Computed values

CaSe$_{2}$O$_{5}$ (001) (space group C2/c), 5.4 Å thick film
functional: r2SCAN
conduction band minimum below the vacuum level: 2.5 eV

SrLaCuTe$_{3}$ (010) (space group P2$_{1}$/m), 6.6 Å thick film
functional: HSE06
conduction band minimum below the vacuum level: 3.3 eV

CaTiF6 (space group C2/m), (100) surface, 12.3 Å film
functional: LDA
conduction band minimum below the vacuum level: 4.9 eV

Li$_{2}$TeCl$_{6}$ (space group P-31m), sheet, N = 2 layers
functional: HSE06+D3
conduction band minimum below the vacuum level: 4.0 eV

InAlS$_{3}$ (space group Cmc2$_{1}$), sheet, number of layers: 1
functional: r2SCAN+rVV10
conduction band minimum below the vacuum level: 4.4 eV

BiSbSe$_{3}$ (space group Pmn2$_{1}$), sheet, number of layers: 1
functional: SG4
remark: doubtful
conduction band minimum below the vacuum level: 4.3 eV

LuSeO$_{3}$Cl (010) (space group Pnma), 3.4 Å thick film
functional: HISS
conduction band minimum below the vacuum level: 1.8 eV

LaBiO$_{4}$ (001) (space group C2/c), 8.3 Å thick film
functional: BLYP
conduction band minimum below the vacuum level: 4.6 eV